Simulation summary

formula, space group, system, method, remark, result
Pd3AuIn, Cmcm, "(100) surface, 9.2 Å film", DFT-LDA, -, DOS within ~0.2 eV of EF 0.546 states/eV per atom
RuRh2Pd, R-3m, "(11-20) surface, 8.0 Å film", GGA-PBEsol, -, DOS within ~0.2 eV of EF 1.359 states/eV per atom
(10-10) YIrBi surface, P-62m, 6.6 Å thick film, r²SCAN+SOC, -, DOS within ~0.2 eV of EF 0.575 states/eV per atom
(010) Sr3Au2Ga4 surface, C2/m, 9.0 Å thick film, GGA-PBEsol, -, DOS within ~0.2 eV of EF 0.669 states/eV per atom
(110) Mg2AuAg surface, Fm-3m, 11.5 Å thick film, HSE, -, DOS within ~0.2 eV of EF 0.318 states/eV per atom
PdAuCuSn2, P3m1, -, GGA-PBEsol, -, DOS within ~0.2 eV of EF 0.322 states/eV per atom; VRH shear modulus G 22.16 GPa; E_VRH 62.41 GPa; elastic stiffness constant C11 142.1 GPa; elastic stiffness constant C12 114.2 GPa; elastic stiffness constant C13 79.90 GPa
(010) Ti2Nb3N5 surface, C2/m, 4.3 Å thick film, GGA-PBEsol, doubtful, DOS within ~0.2 eV of EF 0.660 states/eV per atom
MgZrAl, -, "film, in (10-10) orientation,, thickness t ≈ 14 Å (ordered-cell indices), Si substitution at the outermost Al sites", HSE, "doubtful: the average over energy may be far from the value at the Fermi level itself, and can even change the other way", DOS within ~0.2 eV of EF 0.436 states/eV per atom
(100) RuWO5 surface, Pmma, 7.7 Å thick film, mBEEF, -, DOS within ~0.2 eV of EF 0.375 states/eV per atom
Pt3Sn4, C2/m, -, r²SCAN, -, DOS within ~0.2 eV of EF 0.296 states/eV per atom
(100) Sc4Ru3Co surface, I4/mmm, 6.7 Å thick film, r²SCAN+rVV10, -, DOS within ~0.2 eV of EF 0.727 states/eV per atom; spin polarization near the Fermi level -9.49 %; largest on-site spin moment 1.586 μB
(10-10) Y3Ni2CuAl3 surface, P-62m, 6.0 Å thick film, r²SCAN, -, DOS within ~0.2 eV of EF 0.641 states/eV per atom
(100) Mg4PtCu surface, I422, 12.8 Å thick film, optB86b-vdW, doubtful, DOS within ~0.2 eV of EF 0.353 states/eV per atom
(001) Sc3Ag2Ga4 surface, C2/m, 21.8 Å thick film, BEEF-vdW, -, DOS within ~0.2 eV of EF 0.571 states/eV per atom
(101) Ti5AlPb2 surface, I4/mcm, 6.9 Å thick film, HISS, -, DOS within ~0.2 eV of EF 0.443 states/eV per atom
ordered Hf0.6Ti0.4C, Immm, -, optB88-vdW, -, DOS within ~0.2 eV of EF 0.139 states/eV per atom